| formula | space group | system | functional | remark | energy of formation [eV/atom] | experiment |
|---|---|---|---|---|---|---|
| Lu3O4At | P4/mmm, No. 123 | - | HSE06 | - | -3.25 | - |
| CsHP2MoO9 | P21/c | - | r2SCAN+rVV10 | doubtful: it includes the strain energy of another functional's geometry | -2.28 | - |
| V2CoS6 | C2/m, No. 12 | - | MS-PBEl | doubtful: it includes the strain energy of another functional's geometry | -0.59 | - |
| GaCo4Pt4 | I4/mmm, No. 139 | - | HSE06 | doubtful: it includes the strain energy of another functional's geometry | -0.39 | - |
| Ga4GeSb2Te | Fmm2, No. 42 | Fmm2 order | SevenNet-0+D3(BJ) (machine-learned potential) | - | -0.10 | - |
| Cu4Ge2Se3S3 | Pm, No. 6 | - | LDA | doubtful: it includes the strain energy of another functional's geometry | -0.19 | - |
| GaCdZn6Ca8 | Cmmm, No. 65 | - | PBEsol | - | -0.25 | - |
| NiFe3Mn4 | P-4m2, No. 115 | - | OFR2 | doubtful: it includes the strain energy of another functional's geometry | -0.03 | - |
| W2Hf3C2N3 | R3m, No. 160 | - | MACE-MPA-0 (machine-learned potential) | - | -0.99 | - |
| C22H32Te4 | P-1 | - | r2SCAN+D3(BJ)-ATM | - | -0.04 | - |
| SnMo2S2Se4 | P3m1 | - | rev-vdW-DF2 | - | -0.40 | - |
| Al3In3P2Sb3As | P1, No. 1 | - | r2SCAN | - | -0.34 | - |
| Heusler Ni2MnSb | - | - | PET-OMat-S (machine-learned potential) | - | -0.13 | - |
| AuMgSb | P63mc, No. 186 | - | OFR2 | - | -0.34 | - |
| Au3YO6 | C2/m, No. 12 | - | r2SCAN | - | -1.17 | - |
| C10H6As4S4 | Fmmm, No. 69 | - | r2SCAN+D3(BJ)-ATM | - | 0.22 | - |
| Ti3Te4 | R-3m, No. 166 | - | r2SCAN | doubtful: it includes the strain energy of another functional's geometry | -0.53 | - |
| AlCu4Co2 | R3m, No. 160 | - | r2SCAN | doubtful | 0.01 | - |
| Al4SiC4 | P63mc, No. 186 | - | PBEsol | - | -0.10 | - |
| SnCdBeO4 | I-4, No. 82 | - | SevenNet-0+D3(BJ) (machine-learned potential) | - | -1.76 | - |
| zinc selenide (ZnSe) | P63/mmc, No. 194 | - | r2SCAN | - | -0.52 | ZnSe (F-43m): formation enthalpy = -163 kJ/mol (298 K) |
| AuZnNi8Lu2 | P-4m2, No. 115 | - | N12 | - | -0.40 | - |
| Ru4ZrLu3 | C2/m, No. 12 | - | BLYP | doubtful: it includes the strain energy of another functional's geometry | -0.58 | - |
| AlGa5N2Sb4 | C2, No. 5 | - | PBEsol | - | -0.13 | - |